| crystal | symmetry | theory | remark | formation energy [eV atom⁻¹] |
|---|---|---|---|---|
| LaO6RuSr2 | R-3, rhombohedral | r²SCAN | not the ground state | -2.63 |